Simulation summary

When BAlIn2N3P (Amm2) is calculated with HSE06 hybrid DFT (remark: doubtful: it includes the strain energy of another functional's geometry), the mixing energy relative to BAl3N3P and BIn3N3P in the Amm2 structure is 64.12 meV/atom.